DFT results

HSE06 hybrid DFT predicts that ZnMnS2 in I-42d has a calculated least direct gap of 3.59 eV, a density of 3.64 g/cm³ and an energy above competing phases of 9 meV/atom.
HSE06 with spin-orbit coupling where it matters, at 300 K predicts that Zn2SnSiN4 in Pmn21 has a density-of-states mass of the holes in HSE06 of 2.58 mₑ.
r2SCAN+rVV10 predicts that SrCuSb in P63/mmc has a volume of 26 Å³/atom.
r2SCAN meta-GGA gives HgAs2 in P43212 (temperature: 300) a lattice thermal conductivity along c at 300 K by the Boltzmann equation in r2SCAN of 1.42 W/(m K).
HSE06+D3 predicts that HfSe2S in P21/m has a volume of 21 Å³/atom.
AMSET without the carriers' screening of phonons (r2SCAN's bands fitted to HSE06's, with spin-orbit coupling) gives K2AuBi in Cmcm (temperature: 600, bands: hse06, carriers: electrons, doping: 19) a Seebeck coefficient with 10¹⁹ electrons per cm³ at 600 K by AMSET of -320 μV/K, a peak power factor with electrons at 600 K by AMSET of 7.0 μW/(cm K²), a peak power factor with electrons at 600 K by AMSET along the best axis of 17.3 μW/(cm K²), a ratio of the best axis's peak power factor with electrons at 600 K by AMSET to the worst axis's at that doping of 15.4 and a peak figure of merit with electrons at 600 K for an assumed lattice of 0.28.
HSE06 hybrid DFT predicts that α-samarium metaborate (remark: 4f levels left out) has a calculated band gap of 7.5 eV.
DFT (PBEsol) gives ScMgCuAu in F-43m a volume of 17 Å³/atom.
r2SCAN meta-GGA gives the (103) surface of Ta7Mo2Ga3 in P42/mmc a surface energy of 2.4 J/m2.
HSE06 hybrid DFT predicts that Mg7Si2Bi2 in R-3m has a calculated least direct gap of 1.34 eV.
the Boltzmann equation for a metal (on r2SCAN's electron-phonon coupling, with PBEsol's spin-orbit correction) predicts that Bi4As3Se in Pm has a mean free path of electrons at 300 K in r2SCAN, with any correction for spin-orbit coupling of 2.6 nm, a phonon-limited resistivity at 300 K in r2SCAN, with any correction for spin-orbit coupling of 117.34 μΩ cm, a resistivity at 300 K of a square wire 8 nm wide in r2SCAN, with any correction for spin-orbit coupling of 102.3 μΩ cm, a Drude lifetime of the electrons at 300 K in r2SCAN, with any correction for spin-orbit coupling of 3.2 fs, a ratio of the highest to the lowest resistivity by direction in r2SCAN, with any correction for spin-orbit coupling of 1.81 and a phonon-limited resistivity at 300 K along the best direction in r2SCAN, with any correction for spin-orbit coupling of 83.95 μΩ cm.
r2SCAN meta-GGA predicts that the (211) surface plane of Tl3VO4 (thallium(I) orthovanadate) in I-43m (remark: perhaps lowered by a distortion) has a surface energy of 0.1 J/m2.
r2SCAN meta-GGA gives (NH4)4NbW3O12 in I-4m2 a net magnetic moment of 0.0 μB/atom.
r2SCAN+rVV10 predicts that In3AsS3 in Cm has a density of 4.47 g/cm³, an energy above competing phases of 73 meV/atom and a cohesive energy of 3.47 eV/atom.
r2SCAN+rVV10 predicts that Si6O9N2 in R-3c has a net magnetic moment of 0.0 μB/atom.
r2SCAN meta-GGA predicts that Zn4Be3Si3O13 in P-43n has a density of 3.87 g/cm³, an energy above competing phases of 20 meV/atom and a cohesive energy of 5.47 eV/atom.